Co5V3TiScLi3Ge5 in No. 8 by r2SCAN+rVV10 → E_coh per atom 4.53 eV atom⁻¹
W5O12F2 in Cmmm by DFT (r2SCAN) → E_coh per atom 6.26 eV atom⁻¹, density of states at the Fermi energy 0.192 per eV per atom
Sn4PbZnNa2 in No. 9 by DFT (r2SCAN) → E_coh per atom 2.58 eV atom⁻¹